Simulation summary

r2SCAN meta-GGA run on LaYPt2 (space group Amm2) finished: DOS near EF (about ±0.2 eV) = 0.651 states/eV per atom, mean Fermi speed = 4.903 10⁵ m/s
HISS run on AuRh (space group P-6m2) (remark: without LO-TO splitting) finished: highest phonon wavenumber at q = 0 (without LO–TO splitting) = 174 cm⁻¹
DFT (PBEsol) run on B20 nickel monosilicide (space group P213), -1.2% uniaxial strain along [111] finished: lowest zone-center optical phonon frequency (negative if imaginary) = 116.6 cm⁻¹
DFT (PBEsol) run on Y2Pt3NiAl2 (space group P3m1) finished: ΔHf = -1.02 eV/atom
DFT (PBEsol) run on Au4CuGaAs (space group P4/mmm) finished: average volume per atom = 17.2 Å^3/atom
TASK run on ReO3-type tungsten trioxide, +2.4% biaxial strain in the (111) plane finished: computed electronic band gap = 1.26 eV; vs measured: unstrained WO3 (phase not stated): band gap 2.8 eV (indirect, approximate)
DFT (PBEsol) run on BaSrAl2Ga2O8 (space group P-3) finished: electron effective mass = 0.38 m_0
HSE06 hybrid DFT run on Y3InN (space group Pm-3m) finished: DOS near EF (about ±0.2 eV) = 0.352 states/eV per atom, G_Hill = 71.63 GPa, polycrystalline Young's modulus (Hill) = 170.7 GPa, C11 = 186.7 GPa, C12 = 45.17 GPa, C44 = 72.23 GPa
DFT (PBEsol) run on AuCu2Zn (space group I4/mmm) finished: C13 = 140.9 GPa, C33 = 181.7 GPa, C44 = 57.89 GPa, polarization-averaged intraband plasma energy = 8.705 eV, in-plane Drude plasma frequency = 8.597 eV, ωp ∥ c = 8.917 eV
optB88-vdW run on InSb3STe3Se2 (space group Cm) (remark: doubtful: it includes the strain energy of another functional's geometry) finished: ΔHf = -0.25 eV/atom
optB88-vdW run on MoZr3Nb2N6 (space group P-6m2), on the lattice of HfZr3Nb2N6 finished: computed electronic band gap = 0.00 eV
SevenNet-l3i5 (machine-learned potential) run on Lu2PtO2 (space group I4/mmm) finished: G_Hill = 29.98 GPa, polycrystalline Young's modulus (Hill) = 80.07 GPa, C11 = 152.7 GPa, C12 = 83.43 GPa, C13 = 43.43 GPa, C33 = 109.3 GPa
PET-OMAD-S (machine-learned potential) run on Mo3CuAl4 (space group P4/mmm) finished: lowest zone-center optical phonon frequency (negative if imaginary) = 100.6 cm⁻¹
DFT (PBEsol) run on Cu2CdGeSSe3 (space group Cm), at 1 GPa (remark: without LO-TO splitting) finished: highest phonon wavenumber at q = 0 (without LO–TO splitting) = 341 cm⁻¹
LDA (VWN) run on Ti3GaC (space group Pm-3m) finished: computed electronic band gap = 0.00 eV
DFT (PBEsol) run on thortveitite-type scandium pyrogermanate (space group C2/m) finished: bulk modulus B = 149 GPa
DFT (PBEsol) run on AgZnAsO4 (space group I-4), +0.75% biaxial strain in the (001) plane finished: average volume per atom = 14.5 Å^3/atom
DFT-LDA run on Cd2MnS3 (space group P63mc) (remark: not the ground state) finished: net magnetization = 0.83 μB/atom
HSE06 hybrid DFT run on NaIr2 (space group Fd-3m) finished: computed electronic band gap = 0.00 eV
r2SCAN meta-GGA run on ferroelectric orthorhombic hafnium oxide, -1.5% uniaxial strain along [001] finished: lowest zone-center optical phonon frequency (negative if imaginary) = 127.6 cm⁻¹, average lattice thermal conductivity at 300 K = 12.31 W/m-K, average lattice thermal conductivity of the isotopically pure crystal at 300 K = 12.35 W/m-K; vs measured: unstrained HfO2 (monoclinic, P21/c): thermal conductivity 1.14 W/(m K)
DFT (PBEsol) run on BaNiIn (space group P63/mmc) finished: ΔHf = -0.13 eV/atom
DFT (PBEsol) run on SrLaO4 (space group Cm), +0.75% biaxial strain in the (100) plane (remark: without LO-TO splitting) finished: highest phonon wavenumber at q = 0 (without LO–TO splitting) = 1021 cm⁻¹
AM05 run on LiCuHgSnS4 (space group I-4) finished: harmonic mean of the directional hole effective masses = 0.333 m_0
HSE06 hybrid DFT run on Mo3Co3Al2 (space group R32) finished: computed electronic band gap = 0.00 eV